Simulation summary

At the LC-ωPBE-D3(BJ)/SMD//B3LYP-D4 level, Si–N bond cleavage in Si(OH)3-NHSi(OH)3 (a silicon nitride cluster model) by HF2⁻ with NH4⁺ in aqueous solution (3 further explicit waters, etchant at 1 mol/L, its parts already together, associative path) (remark: this method missed its lab check) shows a Gibbs energy of the product complex relative to the separated reactants (25 °C) of -31.5 kJ/mol. At the PBEsol on HSE06 geometries level, Cl on C's site next to Sc on Si's site in 4H-SiC [P63mc] (4H polytype, charge -1, spin 1/2, on the hexagonal site of C and the quasi-cubic site of Si, about C1 symmetry) shows a net spin on all the C atoms of 0.29 electrons, a net spin on all the Cl atoms of 0.03 electrons, a net spin on all the Sc atoms of 0.01 electrons and a net spin on all the Si atoms of 0.67 electrons. According to r2SCAN+rVV10, Nb_6 on clean Si(100)-p(2×2) with buckled dimers (unreacted with the surface) (remark: this method missed its lab check; an atom lies within the surface; rests on an intact structure that is metastable against reacting with the surface; the program warned about an electronic state; the flat form isn't level) has an energy of the heaped or upright form less the flat-lying form of 0.27 eV. At the optB88-vdW on rev-vdW-DF2 geometries level, an ordered monolayer of the carboxylic acid C19H38O2 (R-COOH → RCOO* + H*, R = octadecyl, H* on a surface anion) on unmodified AlN (10-10) surface (2.59 molecules per nm², 2 per cell) (remark: this kind of calculation missed its lab check; such changes were mostly too negative) shows a change in work function on coating (the step in the vacuum level, with no band bending) of -1.43 eV. According to r2SCAN+rVV10 + harmonic transition-state theory on rescaled rev-vdW-DF2 geometries and vibrations, out-diffusion of carbon at the (0001) face of titanium (1.9 C atoms/nm², from its most stable site 2.15 to 4.3 Å deep to that up to 2.15 Å deep) (remark: the same calculation in rev-vdW-DF2 missed its lab check; magnetic, but relaxed without spin; a whole plane shifted sideways, so it may depend on the slab's size) has a log10 of the rate constant in s⁻¹ (200 °C) of -6.7, a log10 of the rate constant in s⁻¹ (300 °C) of -3.2 and a log10 of the rate constant in s⁻¹ (400 °C) of -0.8. According to harmonic transition-state theory on rev-vdW-DF2, the reaction SiH2I2* → SiHI2* + H* on Si-terminated PtSi(011) (axes b < a < c) precovered with 6.3 Cl per nm² (1.58 nm² cell) (remark: this method missed its lab check on clean surfaces' barriers; the surface itself rearranges) has a log10 of the forward rate constant in s⁻¹ (200 °C) of -0.8, a log10 of the forward rate constant in s⁻¹ (300 °C) of 1.4, a log10 of the forward rate constant in s⁻¹ (400 °C) of 2.9, a log10 of the backward rate constant in s⁻¹ (300 °C, per site at unit coverages) of 4.4 and a log10 of the reaction probability per collision from the gas (300 °C, if the layer doesn't block it) of -13.2. At the DFT (r2SCAN) level, an H atom (neighbours In at 1.75 Å (which has 4 O), In at 1.88 Å (4 O); nearest O at 2.48 and 2.73 Å; H at 2.13 Å) at an O vacancy holding two H (charge 0; as two H on metals; the missing O was bonded to 3 In and 1 Ga; nearest metals In at 2.1 Å, Ga at 2.2 Å, In at 2.4 Å, In at 2.4 Å and Ga at 3.7 Å) in amorphous In-Ga-Zn oxide (In:Ga:Zn = 3:2:1) (remark: such values missed their lab check, which had only other elements; a learned potential made the glass) shows a quadrupole coupling C_Q of ²H of 0.084 MHz and a field-gradient asymmetry η of 0.12. According to BEEF-vdW on rev-vdW-DF2 geometries, an ordered monolayer of the thiol C7H8S (R-SH → RS* + H*, R = benzyl, H* on a surface anion) on pristine (001) facet of monoclinic-phase HfO2 (2.53 molecules per nm², 2 per cell) (remark: this kind of calculation missed its lab check; such changes were mostly too negative; the surface may rebuild to a lower form; includes a rearrangement of the surface) has a change in work function on coating (the step in the vacuum level, with no band bending) of -0.52 eV. According to rev-vdW-DF2, S diffusion along the coherent interface of Cu(111) with two sheets of h-BN (matched at 1:1 surface cells, rotated by 0°, BN strained by 0.7% and 0.7%) (remark: the same calculation in r2SCAN missed its lab check; an idealized interface) has an energy of the substitutional S above the most stable state of S there of 0.00 eV, an energy of the pair of substitutional S and a vacancy on Cu sites above the most stable state of S there of 0.50 eV and an energy of the S interstitial or interstitialcy above the most stable state of S there of 0.83 eV. According to DD-PBE0 on HSE06 geometries, a N atom occupying an O lattice site next to a Zn atom occupying an In lattice site in bixbyite In2O3 [No. 206] (charge -1, spin 1/2, on the In site with 6 O at a mean 2.19 Å, about C1 symmetry, nucleus: Zn with 5 O at 2.01 to 2.22 Å, part of the defect, 2.63 Å from the atom with the most spin) has a net spin on the atom (in its Voronoi cell) of 0.016 electrons. At the hybrid DFT (HSE06) level, a Br atom occupying a F lattice site in rhombohedral FOY (remark: this charge state isn't settled) shows a distance from the Br atom to its nearest neighbour, O (charge +2) of 1.99 Å, a displacement of the Br atom from the lattice site (charge +2) of 1.97 Å, a distance from the Br atom to its nearest neighbour, Y (charge 0) of 2.62 Å, a displacement of the Br atom from the lattice site (charge 0) of 0.15 Å, a distance from the Br atom to its nearest neighbour, Y (charge -2) of 2.63 Å and a displacement of the Br atom from the lattice site (charge -2) of 0.30 Å. According to r2SCAN ΔSCF, an Al atom occupying a Zr lattice site next to a Ge atom occupying a Zr lattice site in m-O2Zr (charge -3, atom: Al with 6 O at 1.86 to 2.07 Å, part of the defect) (remark: such values missed their lab check, which had only other elements) has a core-level Al 2p binding-energy shift (relative to Al on Zr's site at charge -1) of -0.39 eV, an initial-state part of the Al 2p shift (relative to Al on Zr's site at charge -1) of -0.38 eV and a final-state (screening) part of the Al 2p shift (relative to Al on Zr's site at charge -1) of -0.01 eV.